r²SCAN+rVV10//rev-vdW-DF2 gives the reaction W((CH3)3CN)2(N(CH3)2)2* → W(CH3C(CH2)(CH3)N)((CH3)3CN)(N(CH3)2)2* + H* on W(110) (remark: the same calculation in rev-vdW-DF2 missed its lab check) an activation barrier from the adsorbed reactant of 0.58 eV and an energy of the transition state relative to the gas-phase reactant of -4.62 eV.
optB88-vdW//rev-vdW-DF2 gives the surface reaction Ta(HF)NF₂* → TaNF₂* + HF* on the N termination of ε-phase TaN(10-11) (remark: the same calculation in rev-vdW-DF2 missed its lab check; freeing the products takes more than this barrier; a reactant or product has no intact minimum; further bonds break past the saddle) an activation barrier from the adsorbed reactant of 0.10 eV.
optB88-vdW//rev-vdW-DF2 predicts that the elementary step Al(C₂H₅)I* + * → AlI* + C₂H₅* on Al-terminated Al₃Ti(110) (remark: the same calculation in rev-vdW-DF2 missed its lab check; the top lies below the separated reactants or products) has an activation barrier from the adsorbed reactant of 0.44 eV.
optB88-vdW//rev-vdW-DF2 predicts that CHCO(ads) → CH(ads) + CO(ads) on Ir(111) (remark: the same calculation in rev-vdW-DF2 missed its lab check) has an activation barrier from the adsorbed reactant of 0.44 eV.